DFT results

At the rev-vdW-DF2 level, Ru(CH3C(CH2)C(CH2)CH2) adsorbed on Ru/Si-terminated CsCl-type RuSi(110) shows a shortest bond from adsorbate Ru to surface Si of 2.35 Å, a shortest bond from adsorbate Ru to surface Ru of 2.48 Å, a shortest bond from adsorbate C to surface Ru of 2.30 Å, a longest Ru-C bond length within the adsorbate of 2.23 Å and a longest C-C bond length within the adsorbate of 1.50 Å.